Computed values

PtGeSe (space group Pca21) was studied in r²SCAN, where its Frohlich constant for electrons equals 0.109, its electron polaron binding energy Ep equals 2.8 meV, its electron effective mass including polaronic renormalisation equals 0.18 m₀, its Fröhlich electron-phonon coupling parameter for holes equals 0.153, its hole-polaron binding energy Eb equals 4.0 meV and its m_pol (holes) equals 0.32 m₀.

rock-salt PbTe (space group Fm-3m) was studied in r2SCAN+rVV10 and r2SCAN, where its Frohlich constant for electrons equals 0.473, its electron polaron binding energy Ep equals 7.0 meV, its electron effective mass including polaronic renormalisation equals 0.16 m₀, its Fröhlich electron-phonon coupling parameter for holes equals 0.434, its hole-polaron binding energy Eb equals 6.4 meV and its m_pol (holes) equals 0.13 m₀.